Q: What does PBEsol ΔSCF on HSE06 geometries give for a Si atom (bonded to 5 O at 1.65 to 1.84 Å; 1.8 Å from the defect's centre; 2.3 Å into the amorphous SiO2 from the interface) at an O dangling bond (backed by one Si) (charge -1; 2.6 Å into the amorphous SiO2 from the interface) in a stack of structural model 2 of SiO2 on (001)-oriented Si (remark: atoms' shifts narrowly missed their lab check; one small model of the interface; the frozen core made Si's shifts 12% too large in test molecules; includes this model's interface dipole)?
A: The silicon 2p core-electron binding energy relative to its average inside the Si with the defect absent is 2.42 eV, the initial-state part of ΔE_B(Si 2p) w.r.t. the mean E_B of interior sites in the Si with the defect absent is 0.50 eV and the Si 2p BE shift due to core-hole screening, relative to the mean line inside the Si in the absence of the defect is 1.92 eV.